Within LDA, AuVC2O6 (space group R-3) (remark: doubtful) is found to have a maximum spin magnetic moment on a single atom of 1.802 Bohr magnetons.